Simulation summary

The reaction In* + 3 F* + 3 H2O(g) → In vacancy + In(OH)3(g) + 3 HF(g) at a top In atom (originally bonded to 3 O and 3 F) on fluorinated bixbyite In2O3(111), with 3.4 F per nm² (1.78 nm² cell) was studied in rev-vdW-DF2//r2SCAN+rVV10 (remark: r2SCAN+rVV10 missed its lab check on which materials etch), where its overall reaction energy per removed atom equals 6.32 eV. The reaction Mn* + 2 Cl* + N2H4(g) → Mn vacancy + MnCl2(N2H4)(g) at a top Mn atom (originally bonded to 5 Cl) on MnCl2(10-14) (1.58 nm² cell) was studied in rev-vdW-DF2//r2SCAN+rVV10 (remark: not checked against measurements), where its overall reaction energy per removed atom equals 1.26 eV. The reaction La* + 3 F* + 3 Hdmae(g) → La vacancy + La(dmae)3(g) + 3 HF(g) (dmae = 2-dimethylaminoethoxide) at a top La atom (originally bonded to 9 F) on LaF3(0001) (1.33 nm² cell) was studied in HSE06-D3(BJ)//r2SCAN+rVV10 (remark: r2SCAN+rVV10 missed its lab check on which materials etch), where its overall reaction energy per removed atom equals 6.38 eV. The reaction Ga* + 3 F* + CH3SH(g) → Ga vacancy + GaF2(SCH3)(g) + HF(g) at a top Ga atom (originally bonded to 5 F) on GaF3(01-12) at its fivefold site (2.01 nm² cell) was studied in r2SCAN+rVV10 (remark: this method missed its lab check on which materials etch), where its overall reaction energy per removed atom equals 4.45 eV. Within ωB97M-V//r2SCAN+rVV10, the reaction Al* + 3 F* + H2O(g) → Al vacancy + AlF2(OH)(g) + HF(g) at a top Al atom (originally bonded to 3 F and 3 O) on fluorinated α-Al2O3 (0001) surface with an F coverage of 10.2 nm⁻² (in a rebuilt form of the surface, 1.37 nm² cell) (remark: r2SCAN+rVV10 missed its lab check on which materials etch; the surface has many rebuilt forms, and lower ones may exist) is found to have an overall reaction energy per removed atom of 5.09 eV. Within HSE06-D3(BJ)//r2SCAN+rVV10, the reaction Zr* + 4 F* + 3 iPrOH(g) → Zr vacancy + ZrF(OiPr)3(g) + 3 HF(g) at a top Zr atom (originally bonded to 6 F; already out on the surface, 6.4 Å from its lattice site) on fluorinated monoclinic ZrO2(-111), with 18.0 F per nm² (in a rebuilt form of the surface, 1.33 nm² cell) (remark: r2SCAN+rVV10 missed its lab check on which materials etch; the surface has many rebuilt forms, and lower ones may exist; the surface is metastable, as it has a lower form) is found to have an overall reaction energy per removed atom of 3.52 eV. The reaction Cu* + Cl* + 2 pyridine(g) → Cu vacancy + CuCl(py)2(g) (py = pyridine) at a top Cu atom (originally bonded to 3 Cl) on CuCl(110) (1.60 nm² cell) was studied in r2SCAN+rVV10 (remark: not checked against measurements; the whole slab distorted, so it may not be the real surface), where its overall reaction energy per removed atom equals 0.30 eV. The reaction Pb* + 2 F* + HI(g) → Pb vacancy + PbFI(g) + HF(g) at a top Pb atom (originally bonded to 7 F) on beta-PbF2 (111) (1.35 nm² cell) was studied in ωB97M-V//r2SCAN+rVV10 (remark: r2SCAN+rVV10 missed its lab check on which materials etch; may include a rearrangement of the surface; the vacancy's form may be peculiar to r2SCAN+rVV10), where its overall reaction energy per removed atom equals 2.27 eV. The reaction La* + 3 Cl* + 3 iPrOH(g) → La vacancy + La(OiPr)3(g) + 3 HCl(g) at a top La atom (originally bonded to 8 Cl) on LaCl3(10-10) (1.96 nm² cell) was studied in rev-vdW-DF2//r2SCAN+rVV10 (remark: r2SCAN+rVV10 missed its lab check on which materials etch), where its overall reaction energy per removed atom equals 5.99 eV. Within HSE06-D3(BJ)//r2SCAN+rVV10, the reaction Hf* + 4 F* + Ga(NMe2)3(g) → Hf vacancy + HfF3(NMe2)(g) + GaF(NMe2)2(g) at a top Hf atom (originally bonded to 6 F) on amorphous-phase HfOF2 (1.39 nm² cell) (remark: r2SCAN+rVV10 missed its lab check on which materials etch; one site of one small amorphous model) is found to have an overall reaction energy per removed atom of 2.90 eV. Within r2SCAN+rVV10, the reaction Zn* + 2 F* + 2 Al(CH3)3(g) → Zn vacancy + Zn(CH3)2(g) + 2 AlF(CH3)2(g) at a top Zn atom (originally bonded to 5 F) on ZnF2(101) (1.32 nm² cell) (remark: this method missed its lab check on which materials etch) is found to have an overall reaction energy per removed atom of 1.18 eV. Within r2SCAN+rVV10, the reaction Sr* + 2 F* + 2 HNMe2(g) → Sr vacancy + Sr(NMe2)2(g) + 2 HF(g) at a top Sr atom (originally bonded to 7 F) on SrF2(111) (1.29 nm² cell) (remark: this method missed its lab check on which materials etch) is found to have an overall reaction energy per removed atom of 10.18 eV. The etch reaction ZrF4(s) + 4 iPrOH(g) → Zr(OiPr)4(g) + 4 HF(g) of periodic bulk crystal of ZrF4 (space group C2/c) was studied in ωB97M-V//r2SCAN+rVV10 (remark: only r2SCAN+rVV10 has a lab check's verdict), where its overall reaction energy per removed atom equals 4.33 eV. Within rev-vdW-DF2//r2SCAN+rVV10, the reaction Ca* + 2 F* + HI(g) → Ca vacancy + CaFI(g) + HF(g) at a top Ca atom (originally bonded to 7 F) on CaF2(111) (1.52 nm² cell) (remark: r2SCAN+rVV10 missed its lab check on which materials etch) is found to have an overall reaction energy per removed atom of 5.70 eV. Within r2SCAN+rVV10, the reaction Fe* + 2 Cl* + 2 CH3CN(g) → Fe vacancy + FeCl2(CH3CN)2(g) at a top Fe atom (originally bonded to 5 Cl) on FeCl2(10-14) (1.50 nm² cell) (remark: not checked against measurements; includes a rearrangement of the surface; the vacancy's form may be peculiar to r2SCAN+rVV10) is found to have an overall reaction energy per removed atom of 0.46 eV. Within ωB97M-V//r2SCAN+rVV10, the reaction Li* + F* + 2 CH3CN(g) → Li vacancy + LiF(CH3CN)2(g) at a top Li atom (originally bonded to 5 F) on LiF(100) (1.18 nm² cell) (remark: not checked against measurements) is found to have an overall reaction energy per removed atom of 2.61 eV. The reaction Zr* + 4 F* + 2 CH3OH(g) → ZrF2(OCH3)2(g) + 2 HF(g) at the added Zr atom (originally bonded to 6 F) on β-ZrF4(100) with one added ZrF4 unit (1.54 nm² cell) was studied in ωB97M-V//r2SCAN+rVV10 (remark: r2SCAN+rVV10 missed its lab check on which materials etch), where its overall reaction energy per removed atom equals 2.83 eV. Within RPBE//r2SCAN+rVV10, the etch reaction FeF3(s) + HBr(g) → FeF2Br(g) + HF(g) of bulk FeF3 (space group R-3c) (remark: only r2SCAN+rVV10 has a lab check's verdict) is found to have an overall reaction energy per removed atom of 0.80 eV. The reaction In* + 3 F* + iPrOH(g) → In vacancy + InF2(OiPr)(g) + HF(g) at a top In atom (originally bonded to 6 F) on InF3(01-12) (1.17 nm² cell) was studied in HSE06-D3(BJ)//r2SCAN+rVV10 (remark: r2SCAN+rVV10 missed its lab check on which materials etch), where its overall reaction energy per removed atom equals 5.01 eV. Within HSE06-D3(BJ)//r2SCAN+rVV10, the reaction Cd* + 2 F* + 2 NH3(g) → Cd vacancy + CdF2(NH3)2(g) at a top Cd atom (originally bonded to 7 F) on CdF2(111) (1.50 nm² cell) (remark: not checked against measurements) is found to have an overall reaction energy per removed atom of 2.71 eV. Within ωB97M-V//r2SCAN+rVV10, the reaction Al* + 3 F* + 3 H2O(g) → Al(OH)3(g) + 3 HF(g) at the added Al atom (originally bonded to 5 F) on alpha-AlF3 (01-12) slab with one surplus AlF3 formula unit on the surface (1.92 nm² cell) (remark: r2SCAN+rVV10 missed its lab check on which materials etch) is found to have an overall reaction energy per removed atom of 4.72 eV. Within rev-vdW-DF2//r2SCAN+rVV10, the etch reaction MgO(s) + 2 HCl(g) + 2 PEt3(g) → MgCl2(PEt3)2(g) + H2O(g) of bulk MgO (space group Fm-3m) (remark: only r2SCAN+rVV10 has a lab check's verdict) is found to have an overall reaction energy per removed atom of -0.84 eV. Within HSE06-D3(BJ)//r2SCAN+rVV10, the reaction Co* + 2 F* + SiCl4(g) → Co vacancy + CoFCl(g) + SiFCl3(g) at a top Co atom (originally bonded to 5 F) on CoF2(110) (1.25 nm² cell) (remark: r2SCAN+rVV10 missed its lab check on which materials etch) is found to have an overall reaction energy per removed atom of 3.24 eV. The reaction Sc* + 3 F* + 2 HBr(g) → Sc vacancy + ScFBr2(g) + 2 HF(g) at a top Sc atom (originally bonded to 6 F) on sixfold-coordinated site on ScF3(100) (1.62 nm² cell) was studied in HSE06-D3(BJ)//r2SCAN+rVV10 (remark: r2SCAN+rVV10 missed its lab check on which materials etch; includes a rearrangement of the surface; the vacancy's form may be peculiar to r2SCAN+rVV10), where its overall reaction energy per removed atom equals 5.11 eV.